DFT results

Formula, System, Method, Remark, Result
free-standing (1̄11) slab of monoclinic (P21/c) Hf₀.₅Zr₀.₅O₂ with 5 cation layers, "alternately stacked Hf and Zr planes, 2 F replacing one O at a coverage of 4 substitution(s) per 44 Å² cell on each face", r2SCAN+rVV10, not checked against measurements, "surface energy per unit area (mean of both faces, relative to the crystal and free HF and H2O at 0 K) -1.06 J m-2; energy measured from bulk monoclinic (P21/c) and reservoirs of free HF and H₂O at 0 K -292.1 meV per cation; E_sub per substitution of 2 F for one O on the pristine slab, using HF and producing H₂O (negative when energetically favoured) -1.710 eV; size of the vacuum-level shift from one face to the other 0.05 eV; change in ionization potential relative to the bare film (from the bulk VBM, averaged over both surfaces) 2.68 eV"
"free-standing HfO₂ slab (parent phase: polar orthorhombic Pca21, orientation: (110), cation layers: 8)", "polar c axis, coverage of 3 NH₃ per 36 Å² on each face", PBEsol on r2SCAN+rVV10 geometries, not checked against measurements, "surface energy per unit area (mean of both faces, relative to the crystal and free NH3 at 0 K) 0.20 J m-2; E_rel w.r.t. monoclinic P21/c bulk and NH₃(g) at 0 K 116.0 meV per cation; polymorph energy of the bulk from which the slab was cut, measured from the monoclinic (P21/c) bulk 60.0 meV per cation; E_ads per NH₃ on the clean slab (negative if exothermic) -1.128 eV"
"free-standing ZrO₂ slab (parent phase: polar orthorhombic Pca21, orientation: (001), cation layers: 3)", "c as polar axis, positive polar surface functionalized with OH⁻ and negative one with H⁺, areal density 1 per 27 Å² each", PBEsol on r2SCAN+rVV10 geometries, not checked against measurements, "surface energy per unit area (mean of both faces, relative to the crystal and free H2O at 0 K) 1.14 J m-2; E_rel w.r.t. monoclinic P21/c bulk and H₂O(g) at 0 K 685.2 meV per cation; polymorph energy of the bulk from which the slab was cut, measured from the monoclinic (P21/c) bulk 52.3 meV per cation"